First-principles data

With DFT-PBEsol, we obtain for the band of the bend of SiH bonded to two Cl and Si (the higher in wavenumber of 2 such; one mode per cell) at the reacting site after the step SiH2Cl2(g) → SiHCl2* + H* (at the two atoms of one dimer (bare Si and bare Si)) on clean, 2×1-reconstructed (001) face of silicon (A_cell = 2.4 nm²) (remark: the product may have lower forms) a harmonic frequency ω of 737 cm^-1.
With RPBE at r2SCAN's lattice, we obtain for Ti on Si's site next to interstitial C in 4H-SiC (P63mc) (4H polytype, charge +2, Cs symmetry, local vibrational mode: the 2nd highest of 2, mainly a stretch of Si-C, in a phonon gap) (remark: its lab check passed, but had no case like this) a harmonic frequency ω of 657 cm^-1.
With DFT-PBEsol, we obtain for the band of the wag of SiH2 bonded to Ge and Si (mixed with the twist of SiH2 bonded to Ge and Si; one mode per cell) at the reacting site after the step Si2H6(g) → Si2H5* + H* (at neighbouring atoms of two dimers in one row (bare Ge and bare Ge)) on clean, 2×1-reconstructed (001) face of germanium (A_cell = 2.6 nm²) (remark: the product may have lower forms) a harmonic frequency ω of 624 cm^-1.
With rev-vdW-DF2, we obtain for the band of the rock of CH2 bonded to C and N (mixed with the rock of CH3 bonded to C; rock of CH3 bonded to N; the higher in wavenumber of 2 such; one mode per cell) at the reacting site after the step O-H* + Hf(NEtMe)4 → O-Hf(NEtMe)3* + HNEtMe on amorphous SiO2 with a surface OH density of 4.1 nm⁻² (A_cell = 1.5 nm²) (remark: such values missed their lab check in r2SCAN+rVV10; one small patch, and a learned potential made the glass; the product may have lower forms) a harmonic frequency ω of 1124 cm^-1.
Calculations on gaseous CFBr⁻ (doublet, anion of: bromofluoromethylene) with ωB97X-D3(BJ) yield a harmonic frequency ω_1 (of 3 modes, lowest first) of 189 cm^-1, a harmonic frequency ω_2 (of 3 modes, lowest first) of 409 cm^-1 and a harmonic frequency ω_3 (of 3 modes, lowest first) of 966 cm^-1.
Calculations on the band of the antisymmetric Mo-O stretch of O bonded to Mo and Zn (one mode per cell) at the reacting site after the step O-H* + MoO2Cl2 → O-MoO2Cl* + HCl on hydroxylated wurtzite ZnO(0001), with 5.6 bridging OH per nm² (1.1 nm² cell) with rev-vdW-DF2 (remark: such values missed their lab check in r2SCAN+rVV10; the slab has an unscreened polarization field; the product may have lower forms) yield a harmonic frequency ω of 795 cm^-1.
Calculations on the band of the bend of OH bonded to two Al and Hf (the higher in wavenumber of 2 such; 2 modes per cell) at the reacting site before the step O-HfCl3* + H2O → O-HfCl2(OH)* + HCl (earlier: HfCl4 binds at O-H and loses Cl as HCl) on α-Al2O3(0001) (hydroxylated, bridging OH: 15.3 nm⁻²) (A_cell = 1.4 nm²) with DFT-PBEsol (remark: such values missed their lab check in r2SCAN+rVV10) yield an ω_harm (intensity-weighted mean) of 1081 cm^-1.
Calculations on the band of the symmetric C-H stretch of CH3 bonded to O (3 modes per cell) at the reacting site after the step N-H* + Hf(OMe)4 → N-Hf(OMe)3* + MeOH on β-Si3N4(0001) with 6.0 NH2 and 6.0 NH per nm² (1.5 nm² cell) with DFT-PBEsol (remark: such values missed their lab check in r2SCAN+rVV10; the product may have lower forms) yield an ω_harm (intensity-weighted mean) of 2853 cm^-1.
With DFT-PBEsol, we obtain for the band of the S-H stretch of SH2 bonded to Zn (the 3rd highest in wavenumber of 6 such; one mode per cell) on (110) face of zinc-blende ZnS covered with one H2S per outermost zinc atom, with one in three molecules dissociated into SH and H (A_cell = 1.2 nm²) a harmonic frequency ω of 2136 cm^-1.
With DFT (r2SCAN), we obtain for Ti on Hf's site next to interstitial N in monoclinic HfO2 (P21/c) (charge +3, C1 symmetry, local vibrational mode: the highest of 2) (remark: its lab check passed, but had no case like this; the structure may be metastable in r2SCAN) a harmonic frequency ω of 994 cm^-1, an ω_harm (96-site cell) of 996 cm^-1 and a harmonic vibrational frequency with the defect's ¹⁴N replaced by ¹⁵N of 971 cm^-1.
Calculations on a substitutional B impurity at the Al site neighboring a substitutional O impurity at the N site in w-aluminum nitride (charge +1, Cs symmetry, local vibrational mode: the highest of 2) with DFT (r2SCAN) yield a harmonic frequency ω of 956 cm^-1 and a harmonic wavenumber ν̃ after ¹¹B → ¹⁰B isotope substitution of the defect boron atom of 984 cm^-1.
Calculations on the band of the rock of CH3 bonded to Si (the highest in wavenumber of 3 such; 3 modes per cell) at the reacting site after the step O-H* + SiMe3(NMe2) → O-SiMe3* + HNMe2 on hydroxylated MgO(111), with 13.1 bridging OH per nm² (A_cell = 0.9 nm²) with DFT-PBEsol (remark: such values missed their lab check in r2SCAN+rVV10; the product may have lower forms) yield an ω_harm (intensity-weighted mean) of 803 cm^-1.
With r2SCAN+rVV10, we obtain for the band of the skeletal bend at Mo bonded to C, Cl and two O (mixed with the Mo-Cl stretch of Cl bonded to Mo; one mode per cell) at the reacting site after the step C-H* + MoO2Cl2 → C-MoO2Cl* + HCl on diamond(111) with 1 ML of H (one on each surface C atom) (A_cell = 0.9 nm²) (remark: the product may have lower forms; less sure, as it couples to atoms that were held) a harmonic frequency ω of 355 cm^-1 and a harmonic freq. (deuterated, H → D) of 355 cm^-1.
With PBEsol at r2SCAN's lattice, we obtain for a H interstitial in zincblende aluminum arsenide (charge -1, C2v symmetry, local vibrational mode: the highest of 4) (remark: the cell may be too small) a harmonic vibrational frequency (64-site supercell, single k-point) of 1069 cm^-1.
With r2SCAN+rVV10, we obtain for the band of the N-H stretch of weakly hydrogen-bonded NH bonded to three Ga (6 modes per cell) on GaN(10-10) with NH2 and H coadsorbed one per site on all first-layer Ga and N atoms respectively (A_cell = 1.0 nm²) an ω_harm (intensity-weighted mean) of 3331 cm^-1 and a harmonic freq. (deuterated, H → D) of 2434 cm^-1.
Calculations on a H interstitial in sinoite (disilicon dinitride oxide) (charge +1, C1 symmetry, local vibrational mode: the only one, mainly a stretch of N-H) with HSE06 at r2SCAN's lattice yield a harmonic frequency ω of 3313 cm^-1.
With ωB97X-D3(BJ), we obtain for gaseous CdCl2 (name: cadmium dichloride) a harmonic frequency ω_1 (of 4 modes, lowest first) of 90 cm^-1, a harmonic frequency ω_2 (of 4 modes, lowest first) of 90 cm^-1, a harmonic frequency ω_3 (of 4 modes, lowest first) of 340 cm^-1 and a harmonic frequency ω_4 (of 4 modes, lowest first) of 434 cm^-1.
Calculations on gaseous CaF2⁺ (doublet, cation of: calcium difluoride) with ωB97X-D3(BJ) yield a harmonic frequency ω_1 (of 3 modes, lowest first) of 314 cm^-1, a harmonic frequency ω_2 (of 3 modes, lowest first) of 380 cm^-1 and a harmonic frequency ω_3 (of 3 modes, lowest first) of 560 cm^-1.
With ωB97X-D3(BJ), we obtain for gaseous SbOCl2⁺ (singlet, rearranged, cation of: dichlorooxoantimony) a harmonic frequency ω_1 (of 6 modes, lowest first) of 100 cm^-1, a harmonic frequency ω_2 (of 6 modes, lowest first) of 191 cm^-1, a harmonic frequency ω_3 (of 6 modes, lowest first) of 245 cm^-1, a harmonic frequency ω_4 (of 6 modes, lowest first) of 452 cm^-1, a harmonic frequency ω_5 (of 6 modes, lowest first) of 590 cm^-1 and a harmonic frequency ω_6 (of 6 modes, lowest first) of 752 cm^-1.
With HSE06 at r2SCAN's lattice, we obtain for a substitutional Mg impurity at the Ga site neighboring a H interstitial in monoclinic gallium oxide (charge 0, at a 6-fold site of Ga, C1 symmetry, local vibrational mode: the 2nd highest of 2, a bend or wag of H across its bond to O) a harmonic frequency ω of 1143 cm^-1.
With r2SCAN+rVV10, we obtain for the band of the umbrella of CH3 bonded to N (mixed with the antisymmetric deformation of CH3 bonded to N; 7 modes per cell) at the reacting site after the step Si-H* + Hf(NMe2)4 → Si-Hf(NMe2)3* + HNMe2 on H-saturated Si0.5Ge0.5(100)-(2×1) with one H per dimerized surface atom (A_cell = 1.2 nm²) (remark: one random arrangement of the alloy; the product may have lower forms) an ω_harm (intensity-weighted mean) of 1446 cm^-1 and a harmonic freq. (deuterated, H → D) of 1094 cm^-1.
Calculations on gaseous Ir(CO) (name: carbonyliridium) with ωB97X-D3(BJ) yield a harmonic frequency ω_1 (of 4 modes, lowest first) of 437 cm^-1, a harmonic frequency ω_2 (of 4 modes, lowest first) of 438 cm^-1, a harmonic frequency ω_3 (of 4 modes, lowest first) of 604 cm^-1 and a harmonic frequency ω_4 (of 4 modes, lowest first) of 2124 cm^-1.